Crystal, Symmetry, Case, Theory, Remark, Result
hexagonal Mg2Ni3Bi, P6_3/mmc, -, "a learned potential, on a structure that the potential relaxed and DFT didn't", -, "MLIP-relaxed volume (no DFT relaxation) 15.70 A^3/atom; ΔE_f with both energy and relaxation from an ML potential instead of DFT -0.110 eV atom⁻¹; MLIP energy above competing phases (MLIP-relaxed structure, no DFT relaxation) 98 meV per atom"
Mg3Hg2Be5F20, I41/a, "gap: HSE06, wavelength: 589, thickness: 500", "r2SCAN with independent particles and HSE06's gap, where absorption reaches 1 per μm", "by direct transitions alone, 0.47 eV above the indirect gap", optical absorption edge taken at α = 1 μm⁻¹ 6.45 eV
cubic Sc2V2O7, Fd-3m, (331) surface, r2SCAN, -, γ_surf 0.92 J/m²
rhombohedral Rb4BP2, R-3m, -, r2SCAN+rVV10, the magnetic order is undecided, maximum local magnetic moment 0.04 μB; saturation magnetization 0.04 T; absolute DOS spin polarization at E_F 44 %
hexagonal Ta2InC, P6_3/mmc, "(0001) surface, slab: large", r2SCAN, -, adsorption energy of CO calculated with the r²SCAN functional -0.04 eV
hexagonal Hf3Ta2Si3N, P6_3/mcm, (10-11) surface, r2SCAN, -, work function 3.74 eV
monoclinic As2S3, P2_1/c, (010) surface, "DD-RSH-CAM, as a correction to r2SCAN+rVV10", -, depth of the valence band maximum below the vacuum level from DD-RSH-CAM 6.21 eV; DD-RSH-CAM electron affinity 3.52 eV
Fe7CrMo12O48, P1, -, r2SCAN+U, -, density 3.55 g/cm^3; decomposition energy (negative if stable) 0 meV per atom
monoclinic LaCrN3, C2/c, -, MS2, -, mean atomic volume 15.6 A^3/atom
rhombohedral Y2Te2Se, R-3m, -, optB86b-vdW, -, E_form -1.54 eV atom⁻¹
Mg3GaN, Pm-3m, (100) surface, r2SCAN+rVV10, -, γ_surf 0.99 J/m²
hexagonal HoZnPO, P6_3mc, -, HSE06, 4f levels left out, computed bandgap energy 1.62 eV
orthorhombic YF3, Pnma, -, r2SCAN+rVV10, -, modulus of rigidity (G) 60 GPa; Young's modulus E 156 GPa
monoclinic ordered In0.5Ga0.5F2, P2_1/c, -, DD-r2SCANH with spin-orbit coupling, -, computed bandgap energy 3.97 eV
monoclinic La3Y5Mg4Te4Se12, Pm, -, HSE06, -, total magnetic moment per atom 0.00 μ_B/atom
rhombohedral ordered Ge0.5Si0.5P, R3m, -, r2SCAN, -, density 3.04 g/cm^3; decomposition energy (negative if stable) 29 meV per atom; atomisation energy per atom 3.92 eV atom⁻¹
monoclinic In8Ge7O24(CO4), Cm, (101) surface, r2SCAN, may be polar, γ_surf 0.94 J/m²
triclinic Lu7ScHf6N14, P1, "neutral N vacancy defect, N-rich regime", r2SCAN, -, formation energy E_f 4.51 eV
orthorhombic BSCl, Pnma, -, optB86b-vdW, -, density 2.54 g/cm^3; decomposition energy (negative if stable) -19 meV per atom
rhombohedral Sc2ZrC2Bi2, R-3m, -, r2SCAN+D4, -, E_form -0.66 eV atom⁻¹
Pd3Hg, I4/mmm, (114) surface, RPBE, -, adsorption energy of atomic oxygen at the GGA-RPBE level 1.59 eV; energy of adsorption of OH (GGA-RPBE) 0.87 eV; ΔE(*O) − ΔE(*OH) (GGA-RPBE) 0.72 eV
cubic Ni6RhO8, Fm-3m, -, r2SCAN, -, density 6.68 g/cm^3; atomisation energy per atom 4.81 eV atom⁻¹; total density of states (TDOS) at E_F 0.275 per eV per atom
hexagonal Er3Si5, P-62m, -, r2SCAN, -, bulk modulus B 86 GPa
orthorhombic Ba2IrPtSi2, Cmc2_1, -, r2SCAN, -, density 7.48 g/cm^3; atomisation energy per atom 5.31 eV atom⁻¹; total density of states (TDOS) at E_F 0.385 per eV per atom